Formula; Functional; Minimum iron–germanium bond distance d_min [Å]; Minimum iron–manganese bond distance d_min [Å]
full-Heusler Fe2MnGe; r2SCAN; 2.51; 2.51